Computed values

low-density a-InGaZnO4 (ρ = 5.53 g/cm³), O atom (bonded to 1 In, 1 Ga and 1 Zn; 2.56 Å from the defect) at an O vacancy holding two H (charge 0; as two H on metals; the missing O was bonded to 2 In, 1 Ga and 1 Zn; nearest metals Ga at 1.7 Å, Zn at 2.1 Å, In at 2.5 Å, In at 2.8 Å and Ga at 2.9 Å) by LAK on r2SCAN geometries (remark: such values missed their lab check; a learned potential made the glass) => NQCC C_Q for ¹⁷O 5.63 MHz
low-cristobalite SiO2(101) carrying 4.9 single (Q³) SiOH groups per 100 Å², reaction O-H* + SiH3(NSi2H6) → O-SiH2(NSi2H6)* + H2 (first ligand exchange), simulation cell of area 1.63 nm² by rev-vdW-DF2//r2SCAN+rVV10 (remark: not checked against measurements; includes a rearrangement after desorption) => desorption energy of the gas-phase product -0.17 eV
an adlayer of CH3O on Mo(110), 1.12 nm² cell by r2SCAN+rVV10//rev-vdW-DF2 => E_f/adsorbate (mean) at 11.6 per nm², gas references CH4, H2O and H2 0.23 eV, E_f/adsorbate (mean) at 12.5 per nm², gas references CH4, H2O and H2 0.42 eV
H-terminated Si(100)-(2×1) (one H per dimer atom), O atom (in C3CoNO4; bonded to N, and to Si of the surface) of reacted Co(CO)3(NO) (inserted into a surface Si-Si bond), θ = 0.85 nm⁻² by r2SCAN on r2SCAN+rVV10 geometries (remark: other products may be lower; less sure, as electrons probably drifted into a level that the hole pulls down) => Bader charge on O in the core-hole state, including the charge of the hole -0.64 e, extra electrons in the adsorbate's Bader volumes with the core hole relative to the ground state (overestimate of charge transfer) 0.27